trigonal BaSnWO₆ (P312) by PBEsol → elastic stiffness constant C33 87.73 GPa, elastic stiffness constant C44 30.01 GPa, VRH Poisson's ratio 0.324, polycrystalline longitudinal sound velocity 4.592 km s⁻¹, polycrystalline transverse sound velocity 2.342 km s⁻¹, Debye temperature from elastic constants 312.7 K